Computed values

| Formula | System | Method | Remark | Initial-state C 1s binding-energy shift from the perfect crystal (one atom 4.1 Å from the defect's centre, the lower in value of 2 sorts there) [eV] | Initial-state C 1s binding-energy shift from the perfect crystal (mean over 2 atoms 4.1 Å from the defect's centre, the higher in value of 2 sorts there) [eV] | Initial-state C 1s binding-energy shift from the perfect crystal (one atom 4.3 Å from the defect's centre) [eV] |
|---|---|---|---|---|---|---|
| 4H-SiC | As–Cl complex (As_Si–Cl_C), 4H polytype, charge +2, on the Si site with 4 C at 1.89 to 1.90 Å and the C site with 4 Si at 1.89 Å | r²SCAN | such values missed their lab check | 0.41 | 0.56 | 0.94 |